With r²SCAN+rVV10, we obtain for SnCl4 adsorbed on a-SiO2 (4.1 OH/nm²) (1.45 nm² cell) (remark: one patch of a glass that a learned potential made; the slab has a lower form) a dipole moment change per cell upon adsorption (positive end outward = positive) of -0.04 e Å, a zero-point energy (ZPE) contribution to the adsorption energy of 0.01 eV and a molar entropy of adsorption (harmonic) at 250 °C and 1 bar of -159 J/(mol K).